Computed values

[DFT (r2SCAN)] Na3Ca2TaO6 (space group Fddd, no. 70), neutral V_Ca, 24-atom host supercell, chemical potentials taken from the elemental phases: defect formation energy = 9.4 eV
[DFT (r2SCAN)] CaAu5Ga2 (space group Immm, no. 71): density of states within about 0.4 eV of the Fermi level = 0.357 states/eV per atom
[SevenNet-0 (machine-learned potential)] Ca2RhNiGe2 (space group P-4m2), Ag substituting for Rh, 1 in 4: substitution energy = 1.7 eV
[PBEsol+DMFT] CaRu2Ga3 (space group Cmcm, no. 63), Co_Ru, 1 of 8 replaced: largest lasting moment of a d shell in the paramagnet = 0.201 μB, largest instantaneous moment of a d shell = 1.448 μB